[DFT (PBE)] FeRb4SbCl12 in P4/mmm, ε_biax = -3% in the (001) plane: volume = 30.2 Å³/atom